Simulation summary

r2SCAN+rVV10 run on GaN(0001) with 0.75 ML F (relative to top-layer Ga) and 3.8 HF nm⁻² adsorbed, 1.05 nm² cell (remark: a rebuilt layer, which a real surface needn't reach; the polar slab has an unscreened field) finished: mean Bader charge before modification of surface Ga bonded to 1 F of the added atoms = 1.78 e, q_Ga from Bader analysis, averaged over surface Ga with 1 bonded added F, after modification = 1.84 e, average length of intact back bonds to F and N before modification, for surface Ga that bonds to 1 added F = 1.965 Å, average length of intact back bonds to F and N after modification, for surface Ga bonded to 1 added F = 2.009 Å
rev-vdW-DF2 run on surface reaction Al(CH₃CH(CH₂)CH₃)2(ads) + NiCl₂(ads) → Al(CH₃CH(CH₂)CH₃)2Cl(ads) + NiCl(ads) on Al-terminated Ni₂Al₃(101̄1) (remark: this method puts whole depositions too far uphill) finished: reaction energy for separately adsorbed reactants and products = -0.07 eV